First-principles data

Q: What does HSE06-D3//r2SCAN+rVV10 give for tBuNHNH2 adsorbed on hydroxylated α-Al2O3(0001), with 15.3 bridging OH per nm² (adsorbed as the whole molecule, 0.73 per square nanometre) (remark: not checked against measurements)?
A: The electronic adsorption energy ΔE<sub>ads</sub>, exothermic negative is -0.93 eV.

Task: estimate the rev-vdW-DF2//r2SCAN+rVV10 result for SiCl<sub>4</sub> adsorbed on α-cristobalite SiO<sub>2</sub>(101) with 4.9 OCH<sub>3</sub> per nm² (adsorbed as the whole molecule, 0.61 per square nanometre) (remark: not checked against measurements; distant slab atoms move, so it may depend on the cell's size; at best metastable, as a reacted form is lower in r2SCAN+rVV10).
Answer: electronic adsorption energy ΔE<sub>ads</sub>, exothermic negative -0.29 eV

Task: estimate the HSE06-D3//r2SCAN+rVV10 result for HNMe2 adsorbed on Si(100)-(2×1), with one Cl on each dimer atom (adsorbed as the whole molecule, 0.85 per square nanometre) (remark: not checked against measurements).
Answer: electronic adsorption energy ΔE<sub>ads</sub>, exothermic negative -0.26 eV

Q: What does vdW-DF2 give for Mo(NMe2)4 adsorbed on bare β-Mo2N(001) (adsorbed as the whole molecule, 0.69 per square nanometre) (remark: the same calculation in r2SCAN+rVV10 missed its lab check; the surface is metastable, as it has a lower form)?
A: The electronic adsorption energy ΔE<sub>ads</sub>, exothermic negative is -2.68 eV.

Task: estimate the RPBE//rev-vdW-DF2 result for CO2 adsorbed on Ru(0001) precovered with 5.9 CO per nm² (1.02 nm² cell) (remark: the same calculation in rev-vdW-DF2 missed its lab check on clean surfaces).
Answer: adsorbate binding energy (negative = attractive) 0.73 eV and change in adsorption energy relative to the clean surface (positive = weaker binding) 0.37 eV

Task: estimate the r2SCAN+rVV10 result for TiN(111) with a full layer of O in place of the next N layer, with adsorbed AlCl3 (undissociated, 1.08 molecules/nm²) (remark: not checked against measurements; an idealized termination; counts from the monomer, though the vapour can be largely dimers; a bond of the surface opens).
Answer: electronic adsorption energy ΔE<sub>ads</sub>, exothermic negative -1.55 eV

Q: What does r2SCAN+rVV10//rev-vdW-DF2 give for CH3 adsorbed on Al-terminated θ-CuAl2(001) precovered with 8.2 N per nm² (1.46 nm² cell) (remark: the same calculation in rev-vdW-DF2 missed its lab check on clean surfaces; the surface itself rearranges; the search may have missed a lower arrangement of the layer; may include a further rebuilding of the surface)?
A: The adsorbate binding energy (negative = attractive) is -2.29 eV and the change in adsorption energy relative to the clean surface (positive = weaker binding) is -0.19 eV.

Q: What does RPA@PBEsol//r2SCAN+rVV10 give for TiCl4 adsorbed on a free sheet of graphene (coverage 0.77 per nm², intact) (remark: not checked against measurements)?
A: The electronic adsorption energy ΔE<sub>ads</sub>, exothermic negative is -0.42 eV.